Computed values

compound; symmetry; case; functional; remark; result
elementary step CCHCHCHC(C)CHC* → CCHC(C)CHCHCC* + H* on O-covered Ru(0001) with 3.9 preadsorbed O atoms per nm²; -; cell cross-section 1.02 nm^2; r2SCAN+rVV10//rev-vdW-DF2; "not checked against measurements; the layer rearranges into a higher form than its reference, and a lower one may exist"; energy of reaction with all species adsorbed separately 0.95 eV
SiH adlayer on the Ni-terminated δ-Ni2Si(100) surface (lattice parameters b < a < c); -; cell cross-section 1.05 nm^2; rev-vdW-DF2; lies above a mixture of thinner and denser layers in rev-vdW-DF2; "work function at an adsorbate density of 3.8 nm⁻² 4.86 eV; q_Bader per adsorbate (average, 3.8 nm⁻²) 0.26 e; work function at an adsorbate density of 5.7 nm⁻² 4.68 eV; q_Bader per adsorbate (average, 5.7 nm⁻²) 0.25 e"
bare monoclinic ZrO2(-111); -; "surface Zr atom (bonded to 6 O and H; 1.3 Å below the adsorbate-free surface's top heavy atom) beside intact adsorbed HfCp(NMe2)3, coverage 0.75 per nm²"; r2SCAN+rVV10; -; "smallest bond length d(Zr–O) 2.05 angstrom; longest Zr-O bond distance 2.25 angstrom; Zr-H bond distance 2.34 angstrom"
polar orthorhombic (Pca21) Hf0.5Zr0.5O2 with Sc on 6.25% of the cation sites and compensating vacancies on 1.56% of the O sites; -; clamped to the polar phase's (111) plane at -3% biaxial strain, in its own lowest orientation, one quasi-random Hf15Zr15Sc2O63 cell; DFT (r2SCAN); not checked against measurements; energy above the polar Pca2_1 film -1.6 meV per formula unit
borophosphosilicate glass (BPSG) with 3 B and 2 P atoms per 14 Si atoms (Si28B6P4O75 cell); -; one HCl molecule, site: bottleneck of one cell, ring atoms: 5 Si, 1 B, 1 P, 7 O, center to nearest atom of undisturbed glass: 2.17 Å, closest contact: H–O 1.82 Å; transition-state theory on r2SCAN+rVV10; "not checked against measurements; the glass is a bond-switching model; for the intact gas, which may also react with the glass; uncertain by an order of magnitude or more; a real film may be far more permeable"; "log₁₀[P/(mol m⁻¹ s⁻¹ Pa⁻¹)] (that cell, dilute gas, 200 °C) -26.1; log₁₀[P/(mol m⁻¹ s⁻¹ Pa⁻¹)] (that cell, dilute gas, 400 °C) -22.9; log₁₀[P/(mol m⁻¹ s⁻¹ Pa⁻¹)] (that cell, dilute gas, 900 °C) -19.6"
monoclinic HfO2; P21/c; interstitial Ru, charge +1, spin 1/2, about Ci symmetry, nucleus: Ru with 4 O at 2.06 to 2.07 Å and 2 Hf at 2.52 Å, part of the defect and with the most spin; PBEsol on HSE06 geometries; not checked against measurements; ¹⁰¹Ru quadrupole coupling constant CQ 159 MHz
[FeF5(H2O)]²⁻ dianion in the aqueous phase; -; geometry: octahedral, multiplicity: 6; B3LYP-D4/C-PCM with 12 explicit outer waters; -; "average Fe–F bond length 1.955 angstrom; mean bond length ⟨Fe–Ow⟩ 2.120 angstrom; total number of HBs donated to the outer solvating waters 2; number of H-bonds accepted from outer-shell waters 9"
gas-phase reaction PdCl2(cod) → PdCl(cod) + Cl; -; cod: 1,5-cyclooctadiene; a collision-limit estimate on r2SCAN-D4//PBE0-D3(BJ); not checked against measurements; "upper limit of log10 k∞ (k∞ in s⁻¹) at 200 °C -15.7; upper limit of log10 k∞ (k∞ in s⁻¹) at 300 °C -9.9; upper limit of log10 k∞ (k∞ in s⁻¹) at 400 °C -5.8"
diamond-cubic Ge; Fd-3m; interstitial Cl, with the pure elements as reservoirs; rev-vdW-DF2 with HSE06 band edges; "an unsure finite-size correction; a lower state may be missing; not checked against measurements"; "defect formation energy E^f for a mid-gap Fermi level 1.61 eV; q minimizing the formation energy E_f(q) at EF = Eg/2 above the VBM 1 e"
post-abstraction complex for HfF4 + H → HfF3 + HF (gas phase); -; multiplicity = 2; PBE0-D3(BJ)//ωB97X-D3(BJ); "not checked against measurements; strong spin-orbit coupling is left out"; enthalpy minus the summed enthalpies of the isolated reactants, all at 298 K 64.7 kJ mol⁻¹
Mo_2/θ-TaN(0001)-Ta (clean surface, Ta-terminated); -; most favorable adsorption geometry found, cluster unreacted with the surface; r2SCAN+rVV10; "this method missed its lab check; the program warned about an electronic state; the slab's magnetism may be an artefact"; "energy gain per atom on clustering of isolated adatoms (positive if clustering is favorable) 0.35 eV; E_(N−1) + E1 − EN (adsorbed clusters and isolated adatom) 0.70 eV; E/atom above the bulk metal 0.66 eV; Eb = (E_slab + n E_atom − E_cluster/slab)/n 5.33 eV"
the intermediate in the aqueous cleavage of the Si-O bond of Si(OH)3-OSiH3 (a cluster model of SiO2) by OH⁻; -; "no further explicit waters, etchant at 1 mol/L, associative path; at this point: adduct"; B3LYP-D4/C-PCM; -; d(Si–O) for the bond to the leaving group 1.790 angstrom
bare CaO(100) surface; -; reaction Ca* + WF6(g) → [1 W in Ca's place, with 4 F adsorbed]* + CaF2(g) at a top Ca atom (originally bonded to 5 O), 1.37 nm^2 surface supercell; RPBE//r2SCAN+rVV10; not checked against measurements; reaction energy of the conversion -4.06 eV
amorphous In-Ga-Zn oxide (In:Ga:Zn = 1:2:1); -; Zn atom (bonded to 4 O at 1.89 to 2.10 Å), defect-free, quenched sample 2; DFT (r2SCAN); "such values missed their lab check; a learned potential made the glass"; "nuclear quadrupole coupling constant C_Q of ⁶⁷Zn 22.6 MHz; asymmetry parameter η of the electric field gradient tensor 0.83"
gas-phase reaction Ir(allyl)(cod) + NH3 → Ir(NH2)(cod) + propene; -; cod: 1,5-cyclooctadiene; PBE0-D3(BJ); "not checked against measurements; the saddle lies below the separated products; the barrier from the reactants' complex may be much higher"; "Δ‡H (one step, 298 K, from separated reactants) 45.4 kJ mol⁻¹; activation entropy at 298 K and 1 bar for a single step, relative to separated reactants -158 J/(mol K)"
anatase-type TiO2–ZrO2 superlattice with (100) stacking; -; layers alternately 2 and 1 cation planes thick, unstressed cell, SG C2/m; r2SCAN+rVV10; not checked against measurements; "effective coordination number of Zr 5.9; greatest distance of any Zr atom from its ideal site 0.08 angstrom; greatest distance of any O atom from its ideal site 0.16 angstrom"
wurtzite GaN with Sr on 12.5% of the cation sites and Sn on 12.5% of the cation sites; -; stress-free, one quasi-random Ga36Sr6Sn6N48 cell; DFT (LDA); "not checked against measurements; the gap is narrow, which makes responses unsure"; electromechanical coupling factor kt² 2.1 %
substrate-free 1L black phosphorus (phosphorene) with one adsorbed Mo atom; -; -; rev-vdW-DF2; "the same atoms are lower as another defect; not checked against measurements"; binding energy of the free neutral atom to the sheet (positive if bound) 3.90 eV
Al(CH3)2 adsorbed on Al-terminated θ-CuAl2(001) precovered with 15.7 Al per nm²; -; cell cross-section 1.46 nm^2; rev-vdW-DF2; -; "shortest Al_ads–Al_surf distance 2.74 angstrom; Al–C bond length in the adsorbate 1.98 angstrom; C–H bond length in the adsorbate 1.10 angstrom"
dehydrated amorphous SiO2 with strained, exposed Si sites and 1.4 free OH/nm²; -; "surface Si atom (bonded to 4 O, and to S of the adsorbate; 1.5 Å below the adsorbate-free surface's top heavy atom) beside intact adsorbed BuSH, surface concentration Γ = 0.69 nm⁻²"; PBEsol ΔSCF on r2SCAN+rVV10 geometries; "its lab check passed, but had no case like this; one small patch, and a learned potential made the glass; the surface is metastable, as it has a lower form"; "Si 2p3/2 XPS peak position on a binding-energy scale zeroed at the adsorbate-free surface's vacuum level and calibrated with one measured line 108.98 eV; Si 2p3/2 binding energy shift relative to the substrate peak 0.41 eV"
a-GaZnO (Ga:Zn = 5:1); -; "Ga atom (neighbours O at 1.82, 1.85, 1.92, 1.98 and 2.20 Å; nearest metal Ga at 2.73 Å; 3.27 Å from the defect) at an O vacancy holding one H (charge 0; as H on metal; the missing O was bonded to 2 Ga and 2 Zn; nearest metals Zn at 1.8 Å, Ga at 1.9 Å, Zn at 2.2 Å, Ga at 2.3 Å and Ga at 3.2 Å)"; LAK on r2SCAN geometries; "a learned potential made the glass; this form is never the stable one in HSE06"; "s contribution to the local spin moment in the PAW sphere -0.003 electrons; p-electron spin moment of the atom within its PAW sphere -0.004 electrons; d component of the site-projected spin magnetisation (PAW sphere) 0.000 electrons"
elemental rhodium (Rh); Fm-3m; free-standing (100) nanofilm (thickness 3.04 nm), 16 monolayers; RPBE on rescaled r2SCAN geometries; this method missed its lab check on elements' work functions; workfunction ϕ 4.88 eV
formation of Ni(CH3N(CH3)CH2C(CH3)O)(dmap) and H2 from Ni(dmap)2 and atomic hydrogen by gas-phase abstraction; -; dmap: 1-dimethylamino-2-propoxide; transition-state theory with Eckart tunneling on ωB97M-V//ωB97X-D3(BJ); not checked against measurements; "log10 of the high-pressure-limit rate constant (cm³ molecule⁻¹ s⁻¹) at 100 °C -11.2; log10 of the high-pressure-limit rate constant (cm³ molecule⁻¹ s⁻¹) at 200 °C -11.0; log10 of the high-pressure-limit rate constant (cm³ molecule⁻¹ s⁻¹) at 300 °C -10.8; log10 of the high-pressure-limit rate constant (cm³ molecule⁻¹ s⁻¹) at 400 °C -10.6"
ruthenium monoaluminide (RuAl); Pm-3m; compressive loading in the [100] direction, uniaxial stress state; DFT (r2SCAN); past the first instability in r2SCAN; "relative volume change at 18% compressive strain -5.4 %; relative volume change at 19% compressive strain -4.6 %"
zincblende gallium monoarsenide; -; phosphorus-for-gallium substitution (P(Ga)), charge state +1, 1 unpaired electron; DFT (r2SCAN); -; "d(P–As) to the closest As atom 2.42 angstrom; P–As stretching force constant for the nearest As atom 4.4 eV/Å²; d(P–As) for the 2nd–4th nearest As atoms 2.47 angstrom; P–As stretching force constant for the 2nd to 4th nearest As atoms 2.4 eV/Å²"
reaction HCl + GeH2(GeH3)2 → GeH2Cl(GeH3) + GeH4 in aqueous solution; -; 1 mol dm⁻³ in pure water, undissociated forms, no explicit solvent; PBE0-D3(BJ)/SMD//B3LYP-D4; checked against only a few measurements; reaction Gibbs energy ΔrG at 25 °C -36.9 kJ mol⁻¹
I(ads) on HfN(100), Hf/N-terminated; -; -; detailed balance with unit sticking on optB88-vdW//rev-vdW-DF2; "the same calculation in rev-vdW-DF2 missed its lab check on binding energies; the program warned about an electronic state"; "log10 k_des (s⁻¹) at 200 °C -26.3; log10 k_des (s⁻¹) at 300 °C -19.3; log10 k_des (s⁻¹) at 400 °C -14.4"
beta-ZrF4 (100); -; reaction ZrBr2* + F* + HBr(g) → ZrBr3* + HF(g) at a top Zr atom (originally bonded to 6 F), 1.54 nm^2 surface supercell; RPBE//r2SCAN+rVV10; "not checked against measurements; a state may be metastable"; ΔE of ligand uptake 0.91 eV
hydroxyl-covered (111) facet of bixbyite-structured In2O3 carrying 3.4 bridged OH groups per square nanometer, after taking up 4.5 HF per square nanometer; -; removal of one surface atom as H2O(g), 1.78 nm^2 surface supercell; rev-vdW-DF2//r2SCAN+rVV10; "not checked against measurements; a rebuilt layer, which a real surface needn't reach; an upper bound"; removal energy at the easiest site found, with any ligands taken from the surface 1.08 eV
Al0.75Sc0.25N (wurtzite), La content 8.33% of cation sites; -; (0001) film, +1% epitaxial strain, one Al32Sc12La4N48 SQS supercell; DFT (LDA); the same calculation in r2SCAN+rVV10 missed its lab check; electromechanical coupling factor kt² 21.2 %
BCl3 on hydroxylated β-Ga2O3(010) (5.8 terminal and 5.8 bridging OH per nm²); -; not dissociated, surface concentration 0.73E14 cm-2; r2SCAN+rVV10; a bond of the surface opens; "shortest bond from adsorbate B to surface O 1.40 angstrom; shortest hydrogen bond donated by surface O-H groups, H···Cl distance 1.98 angstrom; maximum change in B–Cl bond length upon adsorption 0.174 angstrom"
reaction of the F⁻ anion with GeH3–SiH3 (model compound for SiGe) that cleaves the Ge–Si linkage in water; -; adduct-free direct alternative to the lowest reaction path identified, at 1 M etchant with 3 more explicit waters; PBE0-D3(BJ)/SMD//B3LYP-D4; "this method missed its lab check; ωB97M-V's barriers for Ge and SiGe are far above those from measured etch rates"; activation free energy at 25 °C (largest rise from the reactants or any earlier minimum) 177.6 kJ mol⁻¹